We ran r²SCAN+rVV10 on F-43m TmNiSb(110) on P63/mmc MoTe2(0001) and found that its W_sep is 0.769 J/m², its closest atomic contact across the interface is 2.51 Å and its interface dipole Δ is -0.448 eV.

We ran r²SCAN+rVV10 on R3m GeTe(11-20) on P42/mnm TiO2(110) and found that its W_sep is 0.382 J/m², its closest atomic contact across the interface is 1.91 Å and its interface dipole Δ is -0.254 eV.

We ran r²SCAN+rVV10 on the Ir(001)/rock salt-structured MgO(001) interface (remark: this method failed a lab check: a work of adhesion's change between two substrates) and found that its W_sep is 1.16 J/m², its work of adhesion (lesser of the work of separation and twice the metal surface energy) is 1.16 J/m² and its Young's contact angle is 132 degrees.

When P63/mmc Mg(0001) on P43212 ZnP2(001) is calculated with r²SCAN+rVV10 (remark: this method failed a lab check: work of separation), the W_sep is 0.879 J/m².